LDA predicts that PbHfS<sub>3</sub> in Pnma has a magnetization M of 0.00 μ_B/atom.
r²SCAN gives LiPbLuO<sub>4</sub> in Cc a bulk modulus B of 106 GPa.